First-principles data

| Formula | Space group | System | Theory | Remark | Work function [eV] |
|---|---|---|---|---|---|
| Co5MoTi6(010) surface | #65 | t_film = 6.3 Å | r2SCAN | - | 4.32 |
| Mo4Zr | - | (100)-cut slab, around 7 Å thick, {210} surface in the parent cubic setting, substitutional Cr on the outermost Mo sites | optPBE-vdW | - | 4.59 |
| Rh2AgSn4 | R-3m | (10-11) surface, 7.3 Å film | PBEsol | - | 4.34 |
| GaV2C(11-20) surface | #194 | t_film = 7.3 Å | r2SCAN | - | 3.79 |
| Cu2Ir3(10-11) surface | #166 | t_film = 9.2 Å | r2SCAN | - | 5.09 |
| MoCrY2CSi2(010) surface | #8 | t_film = 5.6 Å | PBEsol | - | 3.83 |
| AsP | - | As-site Pb (Pb_As) in a sheet, 1 of 16 replaced | TASK | doubtful: a missing or small moment may come from starting with too little spin, or none | 5.57 |
| InTi4GeC2(11-20) surface | #187 | t_film = 6.2 Å | HSE06 | - | 3.32 |
| Al3Co2Fe(110) surface | #123 | t_film = 4.0 Å | HSE06 | doubtful | 4.26 |
| SnInAg2Ba(100) surface | #44 | t_film = 9.4 Å | SG4 | - | 3.03 |
| Ni3Pt4W2 | - | (100)-cut slab, approximately 8 Å thick, indexed in the ordered unit cell, with Co on the outermost Ni sites | PBEsol | - | 4.38 |
| SnTaSSe3 | - | Se-site Bi (Bi_Se) (next to 1 Sn and 2 Ta) in a sheet, 16.7% Bi doping | PBEsol | doubtful | 4.97 |
| SnSr4P(101) surface | #123 | t_film = 17.4 Å | HSE12 | - | 1.96 |
| NiTiP(001) surface | #62 | t_film = 13.7 Å | HSE06 | - | 3.75 |
| IrK2Cl2Br4(110) surface | #12 | t_film = 11.5 Å | r2SCAN | - | 6.08 |
| NiPd2(010) surface | #71 | t_film = 9.2 Å | r2SCAN | - | 4.81 |
| FePd2O6 | - | Pt substituting for Pd in a sheet, 1 in 8 | LDA | doubtful | 7.30 |
| ordered TiIn0.5Ga0.5(110) surface | #123 | t_film = 6.1 Å | r²SCAN-L | - | 4.06 |
| WMoPt4 | P4/mmm | (110) surface, 5.8 Å film | HISS+SOC | - | 5.18 |
| Ir2Ca3Ge4(010) surface | #12 | t_film = 8.6 Å | optB88-vdW | - | 4.20 |
| Hf2Rh2In | P4/mbm | (100) surface, 11.3 Å film | BLYP | - | 3.07 |
| Co6Ti2B(111) surface | #225 | t_film = 12.5 Å | r2SCAN | doubtful | 5.26 |
| ZnRh5 | - | (101)-cut slab, around 10 Å thick, {331} surface in the parent cubic setting, substitutional Pt on the outermost Rh sites | SOGGA | - | 4.97 |
| GaZn4Zr5(110) surface | #123 | t_film = 4.4 Å | PBEsol | - | 3.68 |